Relaxed structures from a DFT study of a neutral Al atom on Si's site in clean Si(001)-2×1, strained by −1.5% in its plane

They can include metastable forms and reference structures, such as a clean host or a free molecule. Learned potentials proposed many of the starting structures, and made any amorphous part.

A slab (AlH32Si223, net moment 0.8 μB), relaxed in r2SCAN+rVV10 with the first 64 atoms held:
256
Lattice="15.1441 0 0 0 15.1441 0 0 0 32.5" pbc="T T F"
H 1.122 1.893 6
H 2.664 1.893 6
H 4.908 1.893 6
H 6.45 1.893 6
H 8.694 1.893 6
H 10.236 1.893 6
H 12.48 1.893 6
H 14.022 1.893 6
H 1.122 5.679 6
H 2.664 5.679 6
H 4.908 5.679 6
H 6.45 5.679 6
H 8.694 5.679 6
H 10.236 5.679 6
H 12.48 5.679 6
H 14.022 5.679 6
H 1.122 9.465 6
H 2.664 9.465 6
H 4.908 9.465 6
H 6.45 9.465 6
H 8.694 9.465 6
H 10.236 9.465 6
H 12.48 9.465 6
H 14.022 9.465 6
H 1.122 13.251 6
H 2.664 13.251 6
H 4.908 13.251 6
H 6.45 13.251 6
H 8.694 13.251 6
H 10.236 13.251 6
H 12.48 13.251 6
H 14.022 13.251 6
Si 0 1.893 6.98
Si 3.786 1.893 6.98
Si 7.572 1.893 6.98
Si 11.358 1.893 6.98
Si 0 5.679 6.98
Si 3.786 5.679 6.98
Si 7.572 5.679 6.98
Si 11.358 5.679 6.98
Si 0 9.465 6.98
Si 3.786 9.465 6.98
Si 7.572 9.465 6.98
Si 11.358 9.465 6.98
Si 0 13.251 6.98
Si 3.786 13.251 6.98
Si 7.572 13.251 6.98
Si 11.358 13.251 6.98
Si 0 0 8.354
Si 3.786 0 8.354
Si 7.572 0 8.354
Si 11.358 0 8.354
Si 0 3.786 8.354
Si 3.786 3.786 8.354
Si 7.572 3.786 8.354
Si 11.358 3.786 8.354
Si 0 7.572 8.354
Si 3.786 7.572 8.354
Si 7.572 7.572 8.354
Si 11.358 7.572 8.354
Si 0 11.358 8.354
Si 3.786 11.358 8.354
Si 7.572 11.358 8.354
Si 11.358 11.358 8.354
Si 1.893 0.002 9.725
Si 5.679 0.004 9.732
Si 13.251 -0.001 9.732
Si 1.894 3.79 9.725
Si 5.674 3.785 9.724
Si 9.474 3.775 9.712
Si 13.251 3.787 9.733
Si 1.893 7.574 9.726
Si 5.678 7.575 9.732
Si 9.465 7.569 9.725
Si 13.251 7.571 9.733
Si 1.893 11.358 9.725
Si 5.671 11.369 9.72
Si 9.47 11.359 9.716
Si 13.25 11.355 9.733
Si 9.465 15.14 9.725
Si 1.895 1.896 11.096
Si 5.682 1.898 11.113
Si 9.466 1.89 11.099
Si 13.252 1.893 11.109
Si 1.899 5.682 11.1
Si 5.683 5.671 11.101
Si 9.471 5.658 11.08
Si 13.251 5.679 11.114
Si 1.892 9.467 11.099
Si 5.673 9.485 11.095
Si 9.461 9.472 11.088
Si 13.244 9.463 11.115
Si 9.463 13.247 11.1
Si 13.25 13.25 11.11
Si 1.892 13.252 11.096
Si 5.679 13.254 11.113
Si 7.59 5.64 12.433
Si 7.568 9.504 12.435
Si 0.01 1.894 12.479
Si 3.78 1.899 12.48
Si 7.583 1.887 12.484
Si 11.352 1.892 12.48
Si 0.011 5.681 12.48
Si 3.788 5.69 12.482
Si 11.347 5.681 12.481
Si 0.004 9.464 12.48
Si 3.779 9.466 12.48
Si 11.339 9.457 12.484
Si 11.35 13.247 12.48
Si 0.007 13.251 12.479
Si 3.777 13.254 12.48
Si 7.578 13.256 12.485
Si 7.587 3.785 13.848
Si 7.577 11.358 13.85
Si 0.018 0 13.854
Si 3.778 0.005 13.855
Si 7.591 -0.001 13.862
Si 0.012 3.787 13.855
Si 3.774 3.794 13.855
Si 11.343 3.787 13.855
Si 0.017 7.572 13.858
Si 3.769 7.579 13.868
Al 7.599 7.57 13.871
Si 11.354 7.568 13.871
Si 0.007 11.357 13.855
Si 3.768 11.36 13.855
Si 11.337 11.353 13.855
Si 11.351 15.143 13.855
Si 5.684 0.005 15.206
Si 13.257 0 15.205
Si 5.681 3.801 15.202
Si 13.249 3.786 15.205
Si 5.638 7.587 15.249
Si 13.263 7.57 15.204
Si 5.673 11.356 15.206
Si 13.243 11.356 15.204
Si 1.899 0.003 15.257
Si 1.892 3.79 15.257
Si 9.463 3.791 15.258
Si 1.89 7.577 15.257
Si 9.521 7.561 15.317
Si 9.456 11.345 15.256
Si 1.886 11.36 15.257
Si 9.473 15.141 15.259
Si 1.895 1.897 16.643
Si 5.682 1.904 16.568
Si 9.47 1.895 16.643
Si 13.254 1.893 16.57
Si 1.899 5.683 16.645
Si 5.67 5.687 16.584
Si 13.255 5.678 16.572
Si 1.892 9.469 16.647
Si 5.655 9.473 16.593
Si 13.248 9.464 16.571
Si 9.466 13.243 16.641
Si 13.251 13.25 16.569
Si 1.893 13.253 16.643
Si 5.678 13.252 16.569
Si 9.496 5.67 16.671
Si 9.482 9.464 16.664
Si 3.826 1.899 17.982
Si 7.538 1.896 17.979
Si 11.4 1.892 17.985
Si 15.109 1.894 17.983
Si 3.822 5.672 17.998
Si 7.54 5.682 17.979
Si 11.414 5.658 18.007
Si 15.111 5.68 17.982
Si 3.811 9.486 18.005
Si 7.533 9.465 17.979
Si 11.404 9.477 18.002
Si 15.104 9.468 17.983
Si 11.397 13.247 17.983
Si 3.823 13.254 17.983
Si 7.535 13.252 17.979
Si 15.106 13.254 17.982
Si 3.82 0.004 19.355
Si 7.491 0.001 19.355
Si 15.062 0.002 19.359
Si 3.867 3.783 19.371
Si 7.544 3.79 19.354
Si 11.458 3.773 19.378
Si 15.115 3.787 19.358
Si 3.82 7.576 19.358
Si 7.491 7.573 19.357
Si 11.397 7.57 19.359
Si 15.062 7.574 19.358
Si 3.86 11.373 19.376
Si 7.539 11.358 19.354
Si 11.451 11.365 19.374
Si 15.11 11.362 19.358
Si 11.394 15.141 19.356
Si 1.865 0.004 20.616
Si 9.438 -0.001 20.612
Si 1.92 3.786 20.624
Si 9.498 3.784 20.616
Si 1.865 7.576 20.617
Si 9.439 7.57 20.614
Si 1.914 11.371 20.627
Si 9.494 11.359 20.615
Si 5.649 0.002 20.84
Si 13.221 0 20.845
Si 5.717 3.788 20.843
Si 5.649 7.574 20.842
Si 13.222 7.572 20.847
Si 5.714 11.363 20.844
Si 13.296 3.779 20.857
Si 13.291 11.365 20.855
Si 1.891 1.893 21.973
Si 9.467 1.891 21.965
Si 1.894 5.683 21.97
Si 9.469 5.678 21.967
Si 1.893 9.47 21.967
Si 9.467 9.464 21.964
Si 1.888 13.262 21.977
Si 9.465 13.252 21.967
Si 5.683 1.894 22.256
Si 13.259 1.888 22.268
Si 5.683 5.681 22.257
Si 13.257 5.679 22.262
Si 5.682 9.468 22.256
Si 13.255 9.466 22.261
Si 5.682 13.255 22.258
Si 13.257 13.257 22.267
Si 0.106 1.778 23.534
Si 7.678 1.783 23.519
Si 3.689 2.006 23.52
Si 11.258 2.003 23.52
Si 3.689 5.569 23.521
Si 11.26 5.567 23.522
Si 0.105 5.793 23.527
Si 7.676 5.794 23.522
Si 0.105 9.354 23.526
Si 7.676 9.356 23.518
Si 3.687 9.579 23.518
Si 11.258 9.577 23.519
Si 3.688 13.143 23.523
Si 11.257 13.14 23.522
Si 0.103 13.37 23.537
Si 7.675 13.367 23.523
Si 2.801 0.002 24.268
Si 10.367 0 24.264
Si 0.994 3.787 24.267
Si 8.566 3.789 24.261
Si 2.801 7.574 24.263
Si 10.368 7.572 24.262
Si 0.993 11.36 24.266
Si 8.564 11.361 24.261
Si 0.592 0.003 25.034
Si 8.156 0.004 25.019
Si 3.208 3.787 25.016
Si 10.778 3.785 25.016
Si 0.59 7.574 25.021
Si 8.156 7.576 25.017
Si 3.207 11.359 25.015
Si 10.776 11.358 25.015

A slab (AlH32Si223, net moment 0.9 μB), relaxed in r2SCAN+rVV10 with the first 64 atoms held:
256
Lattice="15.1441 0 0 0 15.1441 0 0 0 32.5" pbc="T T F"
H 1.122 1.893 6
H 2.664 1.893 6
H 4.908 1.893 6
H 6.45 1.893 6
H 8.694 1.893 6
H 10.236 1.893 6
H 12.48 1.893 6
H 14.022 1.893 6
H 1.122 5.679 6
H 2.664 5.679 6
H 4.908 5.679 6
H 6.45 5.679 6
H 8.694 5.679 6
H 10.236 5.679 6
H 12.48 5.679 6
H 14.022 5.679 6
H 1.122 9.465 6
H 2.664 9.465 6
H 4.908 9.465 6
H 6.45 9.465 6
H 8.694 9.465 6
H 10.236 9.465 6
H 12.48 9.465 6
H 14.022 9.465 6
H 1.122 13.251 6
H 2.664 13.251 6
H 4.908 13.251 6
H 6.45 13.251 6
H 8.694 13.251 6
H 10.236 13.251 6
H 12.48 13.251 6
H 14.022 13.251 6
Si 0 1.893 6.98
Si 3.786 1.893 6.98
Si 7.572 1.893 6.98
Si 11.358 1.893 6.98
Si 0 5.679 6.98
Si 3.786 5.679 6.98
Si 7.572 5.679 6.98
Si 11.358 5.679 6.98
Si 0 9.465 6.98
Si 3.786 9.465 6.98
Si 7.572 9.465 6.98
Si 11.358 9.465 6.98
Si 0 13.251 6.98
Si 3.786 13.251 6.98
Si 7.572 13.251 6.98
Si 11.358 13.251 6.98
Si 0 0 8.354
Si 3.786 0 8.354
Si 7.572 0 8.354
Si 11.358 0 8.354
Si 0 3.786 8.354
Si 3.786 3.786 8.354
Si 7.572 3.786 8.354
Si 11.358 3.786 8.354
Si 0 7.572 8.354
Si 3.786 7.572 8.354
Si 7.572 7.572 8.354
Si 11.358 7.572 8.354
Si 0 11.358 8.354
Si 3.786 11.358 8.354
Si 7.572 11.358 8.354
Si 11.358 11.358 8.354
Si 1.893 0 9.723
Si 5.679 0 9.729
Si 9.465 0 9.723
Si 13.251 0 9.726
Si 1.893 3.786 9.723
Si 5.679 3.786 9.73
Si 9.465 3.786 9.723
Si 13.251 3.786 9.73
Si 1.893 7.572 9.723
Si 5.679 7.572 9.73
Si 9.465 7.572 9.723
Si 13.251 7.572 9.729
Si 1.893 11.358 9.723
Si 5.679 11.358 9.73
Si 9.465 11.358 9.723
Si 13.251 11.359 9.73
Si 1.894 1.892 11.094
Si 5.679 1.892 11.107
Si 9.465 1.892 11.094
Si 13.251 1.89 11.103
Si 1.894 5.679 11.094
Si 5.68 5.679 11.107
Si 9.465 5.679 11.094
Si 13.251 5.679 11.106
Si 1.893 9.465 11.094
Si 5.679 9.465 11.107
Si 9.464 9.465 11.094
Si 13.251 9.465 11.106
Si 1.893 13.252 11.095
Si 5.679 13.252 11.106
Si 9.464 13.252 11.094
Si 13.251 13.255 11.103
Si 0.006 1.889 12.472
Si 3.779 1.893 12.475
Si 7.579 1.892 12.476
Si 11.353 1.89 12.472
Si 0.007 5.679 12.475
Si 3.779 5.68 12.476
Si 7.58 5.679 12.476
Si 11.351 5.68 12.475
Si 0.007 9.465 12.474
Si 3.779 9.465 12.476
Si 7.58 9.464 12.476
Si 11.351 9.466 12.474
Si 0.005 13.254 12.472
Si 3.779 13.252 12.476
Si 7.579 13.251 12.475
Si 11.352 13.256 12.472
Si 0.014 3.782 13.844
Si 3.78 3.786 13.849
Si 7.589 3.784 13.85
Si 11.355 3.782 13.843
Si 0.009 7.572 13.849
Si 11.341 7.573 13.85
Si 0.012 11.362 13.843
Si 3.779 11.359 13.849
Si 7.587 11.358 13.85
Si 11.353 11.363 13.843
Si 0.009 -0.001 13.852
Si 3.77 0 13.853
Si 7.579 -0.001 13.852
Si 11.339 0.001 13.853
Si 3.771 7.573 13.852
Si 7.58 7.572 13.852
Si 5.674 0 15.205
Si 13.244 0 15.201
Si 1.894 3.781 15.241
Si 5.684 3.79 15.203
Si 9.477 3.781 15.241
Si 13.256 3.788 15.199
Si 5.675 7.572 15.205
Si 13.246 7.573 15.201
Si 1.893 11.364 15.24
Si 5.684 11.354 15.203
Si 9.475 11.364 15.241
Si 13.255 11.357 15.198
Si 1.889 0 15.253
Si 9.456 0 15.255
Si 1.888 7.573 15.252
Si 9.461 7.572 15.253
Si 1.897 1.895 16.636
Si 5.678 1.895 16.567
Si 9.459 1.896 16.638
Si 13.25 1.896 16.565
Si 1.891 5.669 16.624
Si 5.681 5.68 16.57
Si 9.472 5.667 16.623
Si 13.252 5.681 16.567
Si 1.889 9.477 16.623
Si 5.679 9.463 16.573
Si 9.469 9.477 16.624
Si 13.252 9.466 16.566
Si 1.897 13.249 16.636
Si 5.677 13.247 16.568
Si 9.458 13.249 16.639
Si 13.248 13.249 16.564
Si 3.825 1.897 17.982
Si 7.53 1.902 17.984
Si 11.39 1.896 17.972
Si 15.109 1.899 17.971
Si 3.811 5.684 17.967
Si 7.554 5.682 17.966
Si 11.394 5.685 17.977
Si 15.111 5.684 17.975
Si 3.808 9.462 17.969
Si 7.552 9.467 17.968
Si 11.393 9.463 17.975
Si 15.112 9.465 17.975
Si 3.824 13.246 17.983
Si 7.53 13.244 17.984
Si 11.389 13.248 17.973
Si 15.108 13.247 17.969
Si 7.526 0.001 19.349
Si 11.432 0.001 19.343
Si 15.114 0 19.334
Si 11.387 3.79 19.349
Si 15.067 3.792 19.347
Si 3.847 7.571 19.324
Si 7.569 7.571 19.32
Si 11.385 11.354 19.35
Si 15.064 11.357 19.349
Si 3.869 0 19.353
Si 3.826 3.796 19.351
Si 7.479 3.798 19.359
Si 11.451 7.574 19.36
Si 15.116 7.575 19.356
Si 3.824 11.35 19.355
Si 7.477 11.348 19.362
Si 1.916 0 20.603
Si 1.87 3.794 20.606
Si 9.431 3.788 20.611
Si 1.928 7.573 20.606
Si 9.5 7.577 20.601
Si 1.867 11.354 20.609
Si 9.43 11.353 20.611
Si 9.483 15.14 20.599
Si 5.705 0.002 20.848
Si 13.283 0 20.81
Si 13.221 3.787 20.825
Si 13.292 7.577 20.829
Si 13.218 11.36 20.826
Si 5.643 3.787 20.859
Al 5.723 7.583 20.885
Si 5.641 11.364 20.864
Si 1.887 1.896 21.946
Si 9.465 1.889 21.953
Si 1.907 5.682 21.969
Si 9.453 5.682 21.966
Si 1.909 9.466 21.969
Si 9.447 9.461 21.975
Si 9.46 13.25 21.953
Si 1.887 13.252 21.954
Si 13.255 1.886 22.224
Si 13.266 5.683 22.237
Si 13.261 9.468 22.242
Si 13.249 13.26 22.229
Si 5.667 1.891 22.251
Si 5.667 5.625 22.326
Si 5.679 9.526 22.334
Si 5.672 13.26 22.256
Si 3.664 1.801 23.511
Si 11.268 1.767 23.489
Si 0.093 1.999 23.495
Si 7.669 2.008 23.513
Si 0.106 5.561 23.512
Si 7.666 5.576 23.541
Si 11.276 5.783 23.499
Si 11.269 9.373 23.504
Si 0.105 9.578 23.509
Si 0.087 13.143 23.501
Si 7.677 13.152 23.517
Si 3.669 13.364 23.517
Si 11.26 13.373 23.491
Si 3.679 5.773 23.563
Si 3.682 9.398 23.561
Si 7.671 9.634 23.567
Si 8.583 0.011 24.241
Si 10.419 3.774 24.248
Si 0.984 15.142 24.244
Si 2.741 3.788 24.284
Si 0.982 7.57 24.263
Si 8.538 7.601 24.258
Si 2.746 11.379 24.291
Si 10.39 11.377 24.261
Si 10.763 7.577 24.948
Si 3.191 0.011 25
Si 10.792 0.001 25.004
Si 0.525 3.77 25.014
Si 8.215 3.785 24.982
Si 3.186 7.584 25.014
Si 0.526 11.371 25.01
Si 8.199 11.402 25.046

A slab (AlH32Si223, net moment 0.9 μB), relaxed in r2SCAN+rVV10 with the first 64 atoms held:
256
Lattice="15.1441 0 0 0 15.1441 0 0 0 32.5" pbc="T T F"
H 1.122 1.893 6
H 2.664 1.893 6
H 4.908 1.893 6
H 6.45 1.893 6
H 8.694 1.893 6
H 10.236 1.893 6
H 12.48 1.893 6
H 14.022 1.893 6
H 1.122 5.679 6
H 2.664 5.679 6
H 4.908 5.679 6
H 6.45 5.679 6
H 8.694 5.679 6
H 10.236 5.679 6
H 12.48 5.679 6
H 14.022 5.679 6
H 1.122 9.465 6
H 2.664 9.465 6
H 4.908 9.465 6
H 6.45 9.465 6
H 8.694 9.465 6
H 10.236 9.465 6
H 12.48 9.465 6
H 14.022 9.465 6
H 1.122 13.251 6
H 2.664 13.251 6
H 4.908 13.251 6
H 6.45 13.251 6
H 8.694 13.251 6
H 10.236 13.251 6
H 12.48 13.251 6
H 14.022 13.251 6
Si 0 1.893 6.98
Si 3.786 1.893 6.98
Si 7.572 1.893 6.98
Si 11.358 1.893 6.98
Si 0 5.679 6.98
Si 3.786 5.679 6.98
Si 7.572 5.679 6.98
Si 11.358 5.679 6.98
Si 0 9.465 6.98
Si 3.786 9.465 6.98
Si 7.572 9.465 6.98
Si 11.358 9.465 6.98
Si 0 13.251 6.98
Si 3.786 13.251 6.98
Si 7.572 13.251 6.98
Si 11.358 13.251 6.98
Si 0 0 8.354
Si 3.786 0 8.354
Si 7.572 0 8.354
Si 11.358 0 8.354
Si 0 3.786 8.354
Si 3.786 3.786 8.354
Si 7.572 3.786 8.354
Si 11.358 3.786 8.354
Si 0 7.572 8.354
Si 3.786 7.572 8.354
Si 7.572 7.572 8.354
Si 11.358 7.572 8.354
Si 0 11.358 8.354
Si 3.786 11.358 8.354
Si 7.572 11.358 8.354
Si 11.358 11.358 8.354
Si 5.68 -0.001 9.73
Si 1.893 3.786 9.723
Si 5.679 3.786 9.731
Si 9.465 3.785 9.724
Si 13.252 3.784 9.73
Si 1.893 7.573 9.723
Si 5.679 7.573 9.731
Si 9.465 7.572 9.724
Si 13.252 7.571 9.731
Si 1.891 11.362 9.72
Si 5.679 11.359 9.73
Si 9.464 11.358 9.723
Si 13.252 11.36 9.729
Si 1.892 15.142 9.721
Si 9.465 15.143 9.723
Si 13.253 15.139 9.728
Si 1.891 1.89 11.09
Si 5.68 1.892 11.108
Si 9.466 1.891 11.094
Si 13.258 1.887 11.101
Si 1.892 5.679 11.093
Si 5.679 5.679 11.108
Si 9.465 5.678 11.095
Si 13.252 5.678 11.107
Si 1.885 9.471 11.086
Si 5.677 9.467 11.107
Si 9.463 9.466 11.094
Si 13.253 9.468 11.103
Si 13.249 13.25 11.11
Si 1.892 13.252 11.096
Si 5.678 13.252 11.11
Si 9.463 13.251 11.096
Si 0.01 1.89 12.477
Si 3.774 1.888 12.469
Si 7.582 1.894 12.478
Si 11.36 1.882 12.464
Si 0.009 5.676 12.479
Si 3.777 5.681 12.477
Si 7.58 5.678 12.478
Si 11.352 5.677 12.476
Si 0.007 9.463 12.477
Si 3.767 9.476 12.463
Si 7.578 9.462 12.478
Si 11.354 9.469 12.467
Si 0.007 13.249 12.477
Si 11.348 13.248 12.479
Si 3.777 13.254 12.478
Si 7.578 13.25 12.479
Si 3.774 3.779 13.84
Si 11.36 3.77 13.833
Si 3.754 7.589 13.833
Si 11.342 7.581 13.838
Si 3.769 0.003 13.854
Si 7.579 0.001 13.855
Si 0.022 3.782 13.853
Si 7.592 3.786 13.855
Si 0.006 7.57 13.853
Si 7.578 7.571 13.855
Si 0.014 11.356 13.853
Si 3.774 11.361 13.852
Si 7.585 11.356 13.855
Si 11.343 11.355 13.854
Si 0.008 15.141 13.854
Si 11.337 15.143 13.853
Si 5.673 0.007 15.206
Si 5.676 3.788 15.193
Si 9.493 3.781 15.237
Si 13.258 3.781 15.199
Si 5.651 7.58 15.182
Si 9.471 7.566 15.243
Si 13.242 7.566 15.201
Si 5.679 11.358 15.204
Si 13.252 11.353 15.202
Si 13.244 15.139 15.201
Si 9.457 0 15.258
Si 1.904 3.785 15.257
Si 1.888 7.567 15.256
Si 9.464 11.35 15.259
Si 1.895 11.356 15.255
Si 1.887 15.142 15.256
Si 5.634 5.693 16.52
Si 1.894 1.891 16.641
Si 5.682 1.904 16.571
Si 9.456 1.898 16.642
Si 13.248 1.889 16.566
Si 1.892 5.676 16.648
Si 9.503 5.671 16.601
Si 13.261 5.673 16.568
Si 1.889 9.461 16.64
Si 5.674 9.463 16.567
Si 9.451 9.453 16.642
Si 13.244 9.459 16.566
Si 1.89 13.248 16.643
Si 9.457 13.248 16.642
Si 13.246 13.247 16.568
Si 5.676 13.254 16.568
Si 3.825 1.891 17.981
Si 7.531 1.888 17.994
Si 11.39 1.887 17.975
Si 15.105 1.888 17.976
Si 3.827 5.677 17.977
Al 7.536 5.672 17.997
Si 11.403 5.668 17.964
Si 15.109 5.669 17.982
Si 3.82 9.459 17.98
Si 7.525 9.473 17.993
Si 11.385 9.454 17.975
Si 15.101 9.459 17.976
Si 3.822 13.25 17.981
Si 11.389 13.245 17.979
Si 15.102 13.244 17.98
Si 7.529 13.251 17.985
Si 11.376 3.781 19.349
Si 11.425 7.56 19.347
Si 11.381 11.347 19.349
Si 3.866 -0.001 19.358
Si 7.468 3.738 19.413
Si 3.825 3.784 19.357
Si 15.056 3.775 19.358
Si 3.868 7.568 19.359
Si 7.51 7.627 19.406
Si 15.104 7.565 19.351
Si 15.054 11.348 19.354
Si 3.813 11.354 19.352
Si 7.476 11.365 19.356
Si 7.531 15.141 19.353
Si 11.434 15.14 19.352
Si 15.106 15.14 19.351
Si 9.486 0.007 20.609
Si 1.865 3.779 20.61
Si 9.43 3.757 20.627
Si 1.916 7.57 20.611
Si 9.485 7.58 20.62
Si 9.427 11.349 20.61
Si 1.858 11.353 20.611
Si 1.916 15.142 20.612
Si 13.206 3.769 20.835
Si 13.27 7.559 20.83
Si 13.209 11.344 20.834
Si 5.636 11.351 20.846
Si 5.705 15.142 20.847
Si 13.276 15.136 20.834
Si 5.634 3.754 20.873
Si 5.694 7.588 20.872
Si 9.458 13.253 21.945
Si 1.891 1.889 21.969
Si 9.48 1.883 21.994
Si 1.887 5.674 21.958
Si 9.45 5.675 21.95
Si 1.887 9.462 21.966
Si 9.465 9.471 21.986
Si 1.881 13.248 21.96
Si 13.24 5.664 22.244
Si 13.244 9.449 22.248
Si 13.241 13.239 22.241
Si 5.658 1.874 22.29
Si 13.24 1.878 22.257
Si 5.668 5.67 22.258
Si 5.646 9.471 22.283
Si 5.662 13.246 22.257
Si 3.667 1.755 23.548
Si 0.092 1.995 23.514
Si 7.668 1.991 23.535
Si 0.09 5.557 23.506
Si 7.667 5.553 23.515
Si 3.673 5.776 23.519
Si 11.242 5.75 23.499
Si 11.271 9.315 23.543
Si 3.661 9.352 23.546
Si 0.091 9.57 23.514
Si 7.656 9.559 23.527
Si 0.085 13.13 23.508
Si 7.669 13.138 23.502
Si 3.663 13.349 23.522
Si 11.243 13.329 23.494
Si 11.266 1.734 23.553
Si 10.363 3.743 24.262
Si 2.78 3.77 24.264
Si 0.976 7.562 24.255
Si 8.552 7.556 24.26
Si 10.374 11.318 24.251
Si 2.758 11.351 24.273
Si 0.97 15.131 24.262
Si 8.571 15.133 24.262
Si 0.565 3.78 25.005
Si 8.154 3.778 25.019
Si 10.766 7.525 25.004
Si 3.182 7.553 25.019
Si 0.544 11.354 25.016
Si 8.159 11.354 24.99
Si 3.173 15.118 25.031
Si 10.78 15.086 25.032
